| Compound | Space group | Case | Method | Result | observed |
|---|---|---|---|---|---|
| sphalerite zinc telluride | - | ε_biax = +3% in the (001) plane, all other strains zero | GW (G₀W₀@PBEsol) | computed E_gap 1.82 eV | unstrained ZnTe (cubic, F-43m): band gap 2.28 eV (300 K, direct) |
| In4GaP5 | Imm2, no. 44 | uniaxial strain ε = +1.5% along [001] | HSE06@PBE | computed E_gap 1.41 eV | unstrained Ga0.2In0.8P (alloy, F-43m): band gap 1.54 eV (single crystal, 300 K, direct, absorption) |
| Ga4C | R-3m, no. 166 | +1% biaxial strain parallel to (0001) | PBE | V/N 20.1 A^3/atom | - |
| Sr2Co2O5 | P4/mmm, no. 123 | ferromagnetic (100) planes stacked antiferromagnetically | PBE | calculated density 5.426 g/cm³; mean NN distance 2.015 Å | - |